Ga1 Pt2 Ti1 (space group P63/mmc, hexagonal) by GGA-PBEsol -> B0 202 GPa
In1 Ni1 Zr2 (space group P4/mmm, tetragonal) by PET-OMat-S (machine-learned potential) -> B0 104 GPa
rocksalt strontium monoxide by DFT-LDA -> B0 104 GPa; vs measured: bulk modulus 88 GPa (rocksalt, adiabatic)
K3 La1 S6 Tb2 (space group C2/m, monoclinic) by GGA-PBEsol -> B0 43 GPa
Al4 Hf1 Ti2 (space group I4/mmm, tetragonal) by PET-MAD-S 1.6 (machine-learned potential) -> B0 107 GPa
Cd4 S5 Te2 Zn3 (space group R3m, rhombohedral) by PET-OMat-S+D3(BJ) (machine-learned potential) -> B0 54 GPa
Ag1 Be1 Ge1 Li1 S4 (space group I-4, tetragonal) by PET-MAD-S 1.6 (machine-learned potential) -> B0 59 GPa
LaYO4 (space group Cm) by GGA-PBEsol -> B0 142 GPa
HfZr3C2N2 (space group Pmmm) by PET-MAD-S 1.6 (machine-learned potential) -> B0 209 GPa
Ca6SiGeO2 (space group Imm2) by GGA-PBEsol -> B0 63 GPa
Al1 Cd1 La2 (space group P4/mmm, tetragonal) by HSE -> B0 48 GPa
Mg3PtZn3Ge2 (space group P-62m) by PET-OMAD-S (machine-learned potential) -> B0 80 GPa